First-principles data

1. C14H19NO (space group P21, no. 4): r²SCAN+rVV10 ΔE_hull 115 meV per atom, cohesive energy 4.72 eV per atom, ρ 1.24 g/cm^3